Calculated properties

Compound  Theory  Shortest interatomic distance across the interface [Å]  Interface dipole barrier [eV]
AuCu3-type TmIn$_3$(110)/cubic K$_2$Pt(110)  r²SCAN+rVV10  2.59  2.15